[SevenNet-l3i5 (machine-learned potential)] eta-Hf3N2, (11-20)-oriented surface, 9.6 Å film: surface formation energy = 1.61 J/m²
[DFT-PBE] BiSbTe3 (Immm), As substituting for Te (next to 4 Bi and 2 Sb), 16.7% As: D(E) averaged from about 0.4 eV below to about 0.4 eV above E_F = 0.560 states/eV per atom